r²SCAN+SOC predicts that TiSnSe4 (P2/m, No. 10) has an electronic density of states at the Fermi level N(EF) of 0.234 states/eV per atom. SevenNet-0 (machine-learned potential) predicts that chalcopyrite MgSiAs2 (I-42d) has an E_form of -0.3 eV per atom.